Calculated properties

rev-vdW-DF2 gives the reaction CH2C(CH2)OH* → CH2C(CH2)O* + H* on Ir(111) an O-H separation at the saddle point for the dissociating bond of 1.30 Å, a rigid-slab imaginary frequency at the first-order saddle point, given as a positive number of 1288 1/cm, a net adsorbate charge at the transition state from Bader analysis of -0.14 e and a ZPE(TS) − ZPE(reactant state) of -0.18 eV.